Calculated properties

A lithium atom occupying a palladium lattice site (next to 7 Mg, 6 Pd and 1 Sn) in Mg5Pd6Sn [P2/m] (substitution level 1/12) was studied in HSE06 (remark: doubtful: it includes the strain energy of another functional's geometry), where its substitution energy E_sub equals 1.15 eV.